bare Mo(110), surface Mo atom (bonded to 10 Mo, and to Cl and W of the adsorbate; 0.1 Å above the adsorbate-free surface's top heavy atom) beside intact adsorbed WOCl4, coverage 0.89 per nm² by RPBE ΔSCF on r2SCAN+rVV10 geometries (remark: its lab check passed, but had no case like this; partly dissociated, with a bond stretched by over 18%; at best metastable, as a reacted form is lower) -> Mo 3d5/2 binding energy (referenced to the Fermi level, calibrated to one measured line) 227.68 eV, Mo 3d5/2 core-level shift with respect to the substrate line -0.22 eV